compound, space group, case, theory, result
Ca2Ga2O2Se3, "P-3m1, #164", evaluated at temperature T = 300 K, r2SCAN+rVV10, median velocity of phonons carrying heat along the best-conducting direction 2.0 km/s; median relaxation time τ of the heat carriers in the direction of maximum thermal conductivity 21 ps
O11P2W2, "Pnma, #62", evaluated at temperature T = 600 K, r2SCAN, median velocity of phonons carrying heat along the best-conducting direction 1.9 km/s; median relaxation time τ of the heat carriers in the direction of maximum thermal conductivity 1.1 ps
RbSnSe2S, P-1, at 300 K, r2SCAN+rVV10, "median heat-carrier speed in the least thermally conductive direction 0.97 km/s; median τ_ph (heat carriers, lowest-κ direction) 9.5 ps"
CuLaMgS3, "P21/m, #11", evaluated at temperature T = 300 K, r2SCAN, "median heat-carrier speed in the least thermally conductive direction 1.9 km/s; median τ_ph (heat carriers, lowest-κ direction) 19 ps"